crystal & space group & system & theory & result \\
\hline
B3 BeTe & - & carriers: holes & full matrix elements in PBEsol, on HSE06's bands & μ$_{p}$ (full-matrix-element calculation) 520 cm²/Vs \\
(110)-oriented C1 Ru3 Th1 surface & Pm$\bar{3}$m & - & r2SCAN+rVV10 & work function Φ 3.88 eV \\
Zn2AlPN4 & I-4 & temperature: 300 & r2SCAN meta-GGA & lattice thermal conductivity along the c axis at 300 K (BTE, r2SCAN) 45.99 W/(m·K) \\
Al3 Co1 O6 & R3 & - & r2SCAN+U & B$_{0}$ 259 GPa \\
Ga1 Ir1 Si1 & Cmce & - & HSE06 hybrid DFT & computed VBM–CBM gap 0.36 eV \\
B7 P7 Si2 & R3m & - & r2SCAN meta-GGA & elastic shear modulus 146 GPa; E 332 GPa \\
Gd2Mn2Ni5Cu3 & Cmcm & - & r2SCAN meta-GGA & formation enthalpy -0.26 eV/atom \\
Sb4O5Cl2 & P21/c & - & r2SCAN+rVV10 & elastic shear modulus 18 GPa; E 48 GPa \\
N3 Re4 Ti1 & P$\bar{6}$m2 & - & r2SCAN meta-GGA & elastic shear modulus 237 GPa; E 590 GPa \\
Ag1 Al2 Sb1 Te2 & I$\bar{4}$m2 & - & r2SCAN+rVV10 & V/N 29.9 Å³/atom \\
Ag1 Ga1 S3 Zn1 & Cm & - & r2SCAN meta-GGA & magnetic moment per atom 0.00 μB/atom \\
Be1 Cd1 Te4 Zn2 & P$\bar{4}$m2 & - & DD-r2SCANH with spin-orbit coupling & offset of the lowest direct gap above the band gap computed with DD-r²SCANH 0.00 eV \\